HSE06 predicts that Ca on Ga's site next to F on N's site in wurtzite GaN [P63mc] (charge 0, spin 1/2, about C1 symmetry, nucleus: Ga with 4 N at 1.93 to 1.95 Å, 3.12 Å from the atom with the most spin) (remark: this charge is never the stable one) has a quadrupole coupling eQVzz/h of ⁶⁹Ga of 3.03 MHz, a field-gradient asymmetry η of 0.74, a net spin on the atom (in its Voronoi cell) of 0.012 electrons, a net s spin on the atom (in its PAW sphere) of 0.005 electrons, a net p spin on the atom (in its PAW sphere) of 0.005 electrons and a net d spin on the atom (in its PAW sphere) of 0.002 electrons.